First-principles data

ZnMnTe2 (R3m) by r2SCAN+rVV10 => nearest neighbours (Zn–Te) 2.64 Å, nearest neighbours (Mn–Te) 2.70 Å